Simulation summary

r2SCAN run on a-InGaZnO4 (low density, 5.53 g/cc), In atom (neighbours O at 2.09, 2.15, 2.18, 2.20, 2.25 and 2.26 Å; nearest metal Ga at 2.79 Å; 4.91 Å from the defect) at an O vacancy with one H 2.4 Å away (charge 0; as H on metal; the missing O was bonded to 2 In and 1 Zn; the metals nearest to the vacant site are In at 1.9 Å, In at 2.3 Å, Zn at 2.4 Å, In at 3.2 Å and Zn at 3.3 Å) (remark: not checked against measurements; a learned potential made the glass; this method's Ga and In couplings were 30 to 70% too small in two measured radicals; the isotropic part lacks core polarization; this form is never the stable one in HSE06) finished: isotropic part of the ¹¹⁵In hyperfine tensor = 78.4 MHz, ¹¹⁵In HFCC (smallest-magnitude principal component) = 77.2 MHz, principal hyperfine parameter A_ii of ¹¹⁵In (second largest in magnitude) = 78.0 MHz, largest-magnitude principal value of the ¹¹⁵In hyperfine tensor = 80.0 MHz
r2SCAN run on N replacing O near the interface between an Al2O3 overlayer and GaN(0001), 2.7 Å into the amorphous Al2O3 from interface 1, the Ga face, (0001), of GaN against Al2O3, at a site bonded to 3 Al (remark: one site in one model; one charge is only metastable; the glass itself may hold the carrier; includes a wider rearrangement of the stack; not converged with the cell's size; the same calculation in HSE06 missed its lab check) finished: thermodynamic charge transition level ε(+1/0) referenced to the GaN valence band maximum = -0.51 eV